According to SevenNet-l3i5 (machine-learned potential), S substituting for O in CuO in P4₂/mmc, no. 131 (sublattice concentration 1/16) has a ΔE_sub of 1.44 eV.
At the r2SCAN+SOC level, a neutral C vacancy in Zr₄InC₂S in P6̄m2, no. 187 (supercell size: 32 atoms) shows a density of states within about 0.4 eV of the Fermi energy of 0.360 states/eV per atom.
At the hybrid DFT (HSE06) level, a neutral Ga vacancy (site 2 of 4) in InGa4AsSb4 in Cm (30-atom cell, from the pure elements) (remark: doubtful: it includes the strain energy of another functional's geometry) shows an E_f of 2.98 eV.
At the DFT (r2SCAN) level, vanadium substituting for Mn in MnPdTe in R3m, no. 160 (sublattice concentration 1/8) shows a density of states within about 0.4 eV of the Fermi energy of 0.155 states/eV per atom, a spin polarisation near the Fermi level of -52.16 %, a total magnetic moment per cell of 1.992 μ_B and a highest spin magnetic moment among all atomic sites of 4.308 μ_B.
At the hybrid DFT (HSE06) level, a neutral B interstitial defect in Hf₅Ru₆Sn in Immm, no. 71 (24-site supercell, all Δμ = 0 relative to the elemental phases) (remark: doubtful: it includes the strain energy of another functional's geometry) shows an E_f of 2.12 eV.
At the DFT (r2SCAN) level, In substituting for Pt in 1T-PtTe₂ (sublattice concentration 1/9) shows a density of states within about 0.4 eV of the Fermi energy of 0.346 states/eV per atom.
At the MACE-MPA-0 (machine-learned potential) level, Ge substituting for In in CsCl-type RhIn (sublattice concentration 1/16) shows a ΔE_sub of 0.29 eV.
At the vdW-DF-C09 level, the (112̄0) face of LaZrNi₂Ge₂ in P3̄m1, no. 164 (t_film = 4.2 Å) shows a density of states within about 0.2 eV of the Fermi energy of 0.983 states/eV per atom.
At the r2SCAN+SOC level, the (100) face of Zr₂Sb in I4/mmm, no. 139 (t_film = 8.2 Å) (remark: doubtful: it includes the strain energy of another functional's geometry) shows a specific surface energy of 1.56 J/m^2.
According to DFT-PBEsol, the (11-20) surface of Co3Pt3Ni in R3m (6.6 Å film) has a density of states within about 0.2 eV of the Fermi energy of 1.276 states/eV per atom, a spin polarisation near the Fermi level of -51.79 % and a highest spin magnetic moment among all atomic sites of 2.077 μ_B.
According to r2SCAN+rVV10, the (110) face of CsPdCl₃ in Ibam, no. 72 (t_film = 8.3 Å) has a conduction band minimum below the vacuum level of 4.21 eV.
At the r2SCAN+SOC level, F substituting for N (site 4 of 4) in HfZr7N8 in C2/m (1 in 24) (remark: doubtful: it includes the strain energy of another functional's geometry) shows a ΔE_sub of 0.45 eV.
According to HISS, a film, in (001) orientation, of TaV₅W₆ (slab thickness ca. 13 Å, Miller indices {110} referred to the underlying cubic lattice) has a density of states within about 0.2 eV of the Fermi energy of 0.672 states/eV per atom.
At the SCAN+rVV10 level, the (100) surface of FrNa2AsS4 in I-42m (14.4 Å film) shows a calculated band gap Eg of 2.28 eV.
According to DFT (LDA), Ga substituting for Ge in Cd2GeAs4 in Pnma (1 in 4) (remark: doubtful: it includes the strain energy of another functional's geometry) has a ΔE_sub of -0.13 eV.
At the DFT (r2SCAN) level, Ge substituting for Ni in L10 NiFe (doped with 12.5% germanium) shows a cell parameter a of 2.502 Å, a unit cell dimension c of 3.631 Å, an average distance from the impurity site to the 12 nearest atoms of 2.552 Å and an atomic volume change ΔΩ/Ω0 of 1.830 %.
According to DFT-PBEsol, a neutral Sb-on-As antisite (next to 1 Al and 3 Ga) in Ga2Al2As3Sb in P3m1 (32-atom cell, from the pure elements) has an E_f of 0.54 eV.
At the HISS level, a 2D sheet of GaSF (remark: doubtful) shows a conduction band minimum below the vacuum level of 2.88 eV.
At the vdW-DF2 level, the (010) face of La₄AuBr₅ in C2/m, no. 12 (t_film = 4.1 Å) (remark: doubtful) shows an electron work function of 2.67 eV.
According to MVS, Sb2Te2O7 in C2/m has a CBM effective mass of 0.78 mₑ.
At the DFT (LDA) level, the (110) surface of Zr3Zn4In2 in C2/m (7.9 Å film) (remark: doubtful: it includes the strain energy of another functional's geometry) shows a specific surface energy of 1.84 J/m^2.
At the DFT (r2SCAN) level, K2Li4SbAs in Pmm2 shows a vL (polycrystal) of 3.854 km s⁻¹, a vt (polycrystal) of 2.276 km s⁻¹ and a Debye temperature ΘD from the average sound velocity of 255.2 K.
At the hybrid DFT (HSE06) level, NaCuTiF6 in P312 (remark: doubtful: two programs disagree under PBEsol) shows an extinction coefficient at 193 nm of 0.020.
According to hybrid DFT (HSE06), the (010) face of In₂MnZr₂S₆ in C2/m, no. 12 (t_film = 16.3 Å) (remark: not the ground state) has a specific surface energy of 0.74 J/m^2.
According to HISS, the (112̄0) face of SrTiO₃ in R3̄, no. 148 (t_film = 5.4 Å) has a conduction band minimum below the vacuum level of 1.40 eV. As measured, SrTiO3 (Pm-3m) has an electron affinity of 3.9 eV.
At the r2SCAN+SOC level, Ir₃Si in I4/mcm, no. 140 shows a density of states within about 0.4 eV of the Fermi energy of 0.549 states/eV per atom.
According to DFT-PBEsol, BaSr2In3 in P4/mmm has a density of states within about 0.2 eV of the Fermi energy of 0.659 states/eV per atom, a VRH shear modulus G of 16.40 GPa, a modulus of elasticity (Hill average) of 41.59 GPa, a stiffness matrix element C11 of 38.19 GPa, a stiffness matrix element C12 of 26.26 GPa and a stiffness matrix element C13 of 24.65 GPa.
According to PBEsol+DMFT, InPd4Bi2Sb in Imm2 has a max. long-lived d moment (PM state) of 0.007 μ_B, a largest instantaneous d-electron local moment of 0.702 μ_B and a m*/m_band of 1.014.
According to DFT-PBEsol, the (100) face of CePtSi in I4₁md, no. 109 (t_film = 4.1 Å) has a density of states within about 0.2 eV of the Fermi energy of 2.906 states/eV per atom.
According to DFT-PBEsol, Cd substituting for Sb in AuSbS2 in P-1 (1 in 8) has a ΔE_sub of 0.28 eV.
At the vdW-DF level, Hf₃Ti₃C₂N₄ in P4mm, no. 99 shows a density of states within about 0.4 eV of the Fermi energy of 0.307 states/eV per atom.
According to vdW-DF2, Br substituting for Se (site 7 of 10) in ZrSnPt₃Se₁₀ in P3m1, no. 156 (sublattice concentration 1/30) has a density of states within about 0.4 eV of the Fermi energy of 0.285 states/eV per atom.